[transition-state theory on r²SCAN+rVV10] clean GaSb (110), reaction As(CH3)3(g) → As(CH3)2* + CH3* (dissociative adsorption; As(CH3)2 goes to the Sb atom and CH3 to the Ga atom) at two bonded surface atoms (bare Ga and bare Sb), 1.58 nm² cell (remark: this method missed its lab check on barriers; a lower path may exist; one fragment hasn't reached its own site): log10 of the reaction rate per free site in s⁻¹ from the gas at 1 Torr and 400 °C = -8.5, log10 of the reaction rate per free site in s⁻¹ from the gas at 1 Torr and 550 °C = -6.7, log10 of the reaction rate per free site in s⁻¹ from the gas at 1 Torr and 700 °C = -5.4, lg(k/s⁻¹), adsorbed state → TS, at 400 °C = -4.4, lg(k/s⁻¹), adsorbed state → TS, at 550 °C = -1.2, lg(k/s⁻¹), adsorbed state → TS, at 700 °C = 0.9
[RPBE] Sn monomer on the bare WC(0001) surface with W termination (remark: the same calculation in r2SCAN+rVV10 missed its lab check on barriers): adatom migration barrier for hopping in the most favorable direction = 0.210 eV